DFT results

Within DD-r2SCAN, phosphorus replacing oxygen in m-HfO2 (O site with Hf coordination number 3 and average bond distance 2.08 Å, supercell moment 0 μB for charge +3, 1 μB for charge +2, metastable atomic arrangement for charge +3) (remark: it has rearranged away from the named sites; one charge is never the lowest (negative U)) is found to have a ΔQ (+3/+2) of 5.43 amu^½ Å and a largest shift in atomic position between the relaxed +3 and +2 charge states of 0.63 Å. L12 ScRh3 (at the r2SCAN equilibrium geometry) was studied in HSE06 + Boltzmann transport with a constant mean free path (remark: the same calculation in r2SCAN missed its lab check; the mean Hall coefficient's sign depends on the scattering that is assumed), where its ordinary RH at 295 K (low-field limit, negative if electron-like) equals 0.113 ×10⁻¹⁰ m³/C. Within r2SCAN with semicore states, an O atom (bonded to 2 In and 1 Ga at 1.81 to 2.14 Å) in low-density amorphous structure of InGaZnO4 at 5.53 grams per cubic centimetre (undefected host, quenched structure no. 1) (remark: such values missed their lab check; a learned potential made the glass) is found to have a ¹⁷O quadrupole coupling constant (C_Q) of 4.85 MHz. Within harmonic transition-state theory on optB88-vdW//rev-vdW-DF2, the reaction Mo((CH3)3CN)2Cl2* → Mo((CH3)3CN)2Cl* + Cl* on Mo(110) (remark: the same calculation in rev-vdW-DF2 missed its lab check on barriers; it probably has a faster way to split; an earlier saddle may be higher) is found to have a log10(k1/s⁻¹), forward step, T = 200 °C of 10.0, a log10(k1/s⁻¹), forward step, T = 300 °C of 10.3, a log10(k1/s⁻¹), forward step, T = 400 °C of 10.6, a log10 kb (s⁻¹ per site, unit coverages) at 300 °C of 9.2 and a log10 of the probability of reaction per surface impingement from the gas at 300 °C of 0.0. The removal of one surface atom as NH3(g) on AlN(10-10), with one NH2 on each top Al and one H on each top N, after adsorbing 2.2 HF per nm² (0.93 nm² slab cell) was studied in r2SCAN+rVV10 (remark: not checked against measurements; an upper bound), where its energy required for removal at the least strongly held site found, any ligands being taken from the surface equals 2.79 eV. An unsupported (100) film with a thickness of 0.71 nm, made of CoSi2 (Fm-3m, cubic) (thickness 5 atomic layers, two Si-terminated surfaces, plus an ordered top-side O adlayer, areal density 7.1 at./nm²) was studied in r²SCAN, where its vertical distance of oxygen above the slab's uppermost atom equals 1.14 Å and its closest contact distance from adsorbed oxygen to any silicon atom equals 1.73 Å. Within r2SCAN+rVV10, a C atom (bonded to 2 H and 2 C) of intact adsorbed EtCOOH on Ru(0001) surface with a 1/4 ML p(2×2) oxygen adlayer in hcp hollow sites (0.99 nm⁻² coverage) is found to have an internuclear distance of the carbon-hydrogen bond of 1.09 Å, a smallest bonded C–C distance of 1.50 Å, a length of the longest carbon–carbon bond of 1.52 Å and a z coordinate relative to the highest non-hydrogen atom of the slab without adsorbate of 3.3 Å. Within r2SCAN on r2SCAN+rVV10 geometries, one Cl2 molecule in densified amorphous SiO2 (at one cell's lowest site, centred 2.18 Å from the nearest atom of the undisturbed glass, closest contact Cl to O 2.44 Å) (remark: not checked against measurements; the glass is a bond-switching model; for the intact gas, which may also react with the glass) is found to have an E(host + dissolved gas) − E(host) − E(free gas) of 1.41 eV. Within GGA-PBEsol, Rh_3 on TiN(111) with the next N plane completely substituted by O (no chemical reaction with the support) (remark: the same calculation in r2SCAN+rVV10 missed its lab check; rests on an intact structure that is metastable against reacting with the surface; an idealized termination) is found to have an energy of the heaped or upright form less the flat-lying form of 0.92 eV. Within PBEsol + Boltzmann transport, Li2PdGa (F-43m, cubic) (remark: the same calculation in r2SCAN missed its lab check) is found to have an electron-phonon resistivity ρe-ph at T = 295 K of 8.27 μΩ cm, an electron-phonon resistivity ρe-ph at T = 373 K of 10.7 μΩ cm and an electron-phonon resistivity ρe-ph at T = 673 K of 19.9 μΩ cm. Within optB88-vdW//rev-vdW-DF2, HCOOH* dissociation into HCO* and OH* on Cu(111) (remark: the same calculation in rev-vdW-DF2 missed its lab check) is found to have a transition-state energy relative to the adsorbed reactant of 1.27 eV and a transition-state energy relative to the gas-phase reactant of 0.80 eV. BaPd2Sb2 (P4/nmm, tetragonal) (at the r2SCAN equilibrium geometry) was studied in r2SCAN + spin-orbit coupling + Boltzmann transport with a constant mean free path (remark: the same calculation in r2SCAN missed its lab check; so anisotropic that a polycrystal's value can lie far from the mean), where its low-field ordinary Hall constant at 295 K for a field applied along the a direction (positive if hole-like) equals -1.30 ×10⁻¹⁰ m³/C, its low-field ordinary RH (295 K, H ∥ c) equals -1.57 ×10⁻¹⁰ m³/C and its ordinary ⟨RH⟩ (295 K, B → 0, orientation average) equals -1.39 ×10⁻¹⁰ m³/C. AlI2 adsorbed on Al-terminated Al3Ta(110) was studied in rev-vdW-DF2, where its total net Bader charge summed over the adsorbate atoms equals -0.43 e, its ΔΦ upon adsorption (1 adsorbate per 1.4 nm²) equals 0.15 eV and its upper end of the adsorbate's harmonic vibrational spectrum equals 335 cm-1. Within LDA, rock-salt MgO with 1 Be for Mg in 16 formula units ((111) film at 0% biaxial strain, space group R3m, pseudocubic axes a ≤ b ≤ c, single domain at 0 K and fixed strain) (remark: not checked against measurements; r2SCAN+rVV10 misses the rise in permittivity seen in real (Be,Mg)O films) is found to have an out-of-plane differential permittivity averaged over fields from −1 to +1 MV/cm of 9.77, an induced OOP polarization at a bias field of 1 MV/cm of 0.78 μC cm⁻² and a volumetric energy storage density (ESD) at 1 MV/cm applied across the film thickness of 0.39 J/cm³. Nickel replacing aluminum in α-Al2O3 (R-3c, rhombohedral) (minimum-energy configuration at every charge state) was studied in HSE (remark: the supercell may bias an open shell's anisotropy; not checked against measurements), where its formation energy change ΔE_form at the VBM for defect charge -1 and a -1.5% hydrostatic change in cell volume equals 114 meV, its formation energy change ΔE_form at the VBM for defect charge -1 and a +1.5% hydrostatic change in cell volume equals -113 meV, its formation energy at -2% (001) biaxial strain relative to the unstrained crystal, charge state -1, Fermi level at the valence band maximum equals 180 meV, its formation energy at +2% (001) biaxial strain relative to the unstrained crystal, charge state -1, Fermi level at the valence band maximum equals -411 meV, its change in defect formation energy at -1% strain under uniaxial stress along [100] for charge state -1, most favorable orientation, Fermi level at the VBM equals 31 meV and its change in defect formation energy at +1% strain under uniaxial stress along [100] for charge state -1, most favorable orientation, Fermi level at the VBM equals -73 meV. Within HISS, one N atom replacing one O atom in amorphous In-Ga-Zn oxide (In:Ga:Zn atomic ratio 4:1:1) (mean over sites, Fermi level at the conduction band minimum, against ½N2 and ½O2) (remark: a learned potential made the glass; not checked against measurements, and a related check on crystals missed; a single hole may be bound too weakly) is found to have an energy required to form the defect in charge state 0 of 4.87 eV.